| Crystal | Space group | System | Method | Share of the heat-carrying phonons' scattering that is by four-phonon collisions at 600 K by the Boltzmann equation in r2SCAN+U [%] | Free path beyond which half of the heat is carried at 600 K by the Boltzmann equation in r2SCAN+U [nm] |
|---|---|---|---|---|---|
| MgCr2O4 | Fd-3m | temperature: 600 | r2SCAN+U | 6.8 | 87.7 |